DFT results

| formula | case | theory | remark | reaction energy for dissociation of the molecule into two hydroxyls [eV] |
|---|---|---|---|---|
| one H2O inserted into the amorphous In₂O₃ network as either an intact molecule or a pair of hydroxyls | at a site beside a void where it rests at charge 0 as two hydroxyls, with O bonded to In at 2.20 Å, In at 2.23 Å, and O bonded to In at 2.20 Å, In at 2.35 Å, In at 2.42 Å | r²SCAN | a learned potential made the glass; not checked against measurements, and a related check on crystals missed; one site in one model | -0.69 |
| single water molecule incorporated molecularly or as two hydroxyl groups in amorphous indium gallium zinc oxide (In:Ga:Zn = 3:2:1) | at a site beside a void where it rests at charge 0 as two hydroxyls, with O bonded to Ga at 1.98 Å, In at 2.23 Å, In at 2.44 Å, and O bonded to Ga at 1.97 Å, In at 2.18 Å | r²SCAN | a learned potential made the glass; not checked against measurements, and a related check on crystals missed; one site in one model | -0.94 |
| single water molecule incorporated molecularly or as two hydroxyl groups in amorphous indium gallium zinc oxide (In:Ga:Zn = 3:1:1) | averaged over sites lining the voids | HSE06 | a learned potential made the glass; not checked against measurements, and a related check on crystals missed | -0.48 |
| one H2O inserted into the amorphous InGaZnO₄ network as either an intact molecule or a pair of hydroxyls | at a site beside a void where it rests at charge 0 as two hydroxyls, with O bonded to Zn at 2.03 Å, Zn at 2.20 Å, In at 2.29 Å, and O bonded to In at 2.18 Å, In at 2.19 Å | HISS | a learned potential made the glass; not checked against measurements, and a related check on crystals missed; one site in one model | -0.39 |
| one added water molecule (whole or as two hydroxyls) in amorphous In-Ga-Zn oxide (In:Ga:Zn = 4:1:1) | at a site beside a void where it rests at charge 0 as two hydroxyls, with O bonded to Ga at 2.04 Å, In at 2.34 Å, In at 2.38 Å, and O bonded to In at 2.21 Å, In at 2.24 Å, In at 2.28 Å | HSE06 (relaxed in HSE06) | a learned potential made the glass; not checked against measurements, and a related check on crystals missed; one site in one model | -0.70 |
| single water molecule incorporated molecularly or as two hydroxyl groups in amorphous indium gallium zinc oxide (In:Ga:Zn = 5:1:6) | at a site beside a void where it rests at charge 0 as a whole molecule, with O bonded to Zn at 2.05 Å, Zn at 2.29 Å | DD-PBE0 | a learned potential made the glass; not checked against measurements, and a related check on crystals missed; one site in one model | 0.04 |
| single water molecule incorporated molecularly or as two hydroxyl groups in amorphous indium gallium zinc oxide (In:Ga:Zn = 1:3:6) | at a site beside a void where it rests at charge 0 as two hydroxyls, with O bonded to Zn at 1.93 Å, Zn at 1.93 Å, and O bonded to Ga at 1.86 Å, Zn at 1.92 Å | r²SCAN | a learned potential made the glass; not checked against measurements, and a related check on crystals missed; one site in one model; includes a lasting rearrangement of the glass | -0.66 |
| one added water molecule (whole or as two hydroxyls) in amorphous Ga-Zn oxide (Ga:Zn = 2:1) | at a site beside a void where it rests at charge 0 as two hydroxyls, with O bonded to Ga at 1.88 Å, Ga at 1.95 Å, and O bonded to Ga at 1.83 Å | HISS | a learned potential made the glass; not checked against measurements, and a related check on crystals missed; one site in one model; includes a lasting rearrangement of the glass | -0.42 |